Q: What does DD-RSH-CAM with spin-orbit coupling give for Cs2P3 (space group Fmmm)?
A: The computed DD-RSH-CAM minimum direct gap minus fundamental gap is 0.11 eV.

Task: estimate the DD-RSH-CAM with spin-orbit coupling result for Li5CuSe3 (space group Imm2).
Answer: computed DD-RSH-CAM minimum direct gap minus fundamental gap 0.16 eV